Computed values

Within r2SCAN+rVV10, the reaction O-H* + Ru(dmpd)2 → O-Ru(dmpd)* + Hdmpd (Ru(dmpd)2 = bis(2,4-dimethylpentadienyl)ruthenium) on a-SiO$_2$ (4.1 OH/nm²) (in-plane cell area 1.45 nm²) (remark: this method missed its lab check on barriers; a higher saddle may lie on the way; a lower path may exist; one patch of a glass that a learned potential made; the saddle may be that of another motion; the slab has a lower form) is found to have a reaction barrier from the adsorbed state of 1.38 eV and an apparent activation energy relative to the separated reactants of 0.10 eV.